DFT results

At the HSE06 on r²SCAN geometries level, an O atom (bonded to 2 In and 1 Ga; to 1 In, 1 Ga and 1 Zn without the defect; 2.58 Å from the defect) at interstitial H (charge -1; as H on metal; nearest metals In at 1.9 Å, Ga at 2.0 Å, Zn at 2.6 Å, Ga at 3.1 Å and Zn at 3.4 Å) in amorphous InGaZnO4 (remark: such values missed their lab check; a learned potential made the glass; usually not the lowest form at this charge) shows an electric quadrupole coupling constant C_Q of the O-17 nucleus of 5.10 MHz.